Calculated properties

Within DFT-PBE, the (112̄0) ScGaAlN₃ surface (P3m1) (4.8 Å thick film) is found to have a VBM depth below vacuum of 4.5 eV. A (001) film of ZrTiO4 (about 8 Å thick ({001} on the underlying tetragonal axes), with S for the outermost O) was studied in DFT-PBE, where its VBM depth below vacuum equals 6.8 eV. Within DFT-r2SCAN, a (110) surface slab of GaBi (film thickness ~9 Å) is found to have a VBM depth below vacuum of 4.2 eV. The (001) surface of LaNbO4 (I41/a) (8.6 Å film) was studied in DFT-PBE, where its VBM depth below vacuum equals 6.8 eV. Within DFT-PBEsol, a (112̄0) surface slab of Sr₂NF (~8 Å thick ({110} of the parent cubic lattice), outermost F replaced by H) is found to have a VBM depth below vacuum of 2.4 eV. Within DFT-HSE06, the (010) surface of Sn2Ge3SeTe4 (Cm) (8.5 Å film) (remark: doubtful: the k-mesh, or the interpolation on it, may be too coarse) is found to have a VBM depth below vacuum of 4.8 eV. Within PBE0@PBE, an ultrathin sheet of HfSSe (R3m) (number of layers: 4) (remark: doubtful) is found to have a VBM depth below vacuum of 7.1 eV. the (112̄0) In₂CS surface (P3m1) (7.6 Å thick film) was studied in rVV10, where its VBM depth below vacuum equals 5.1 eV.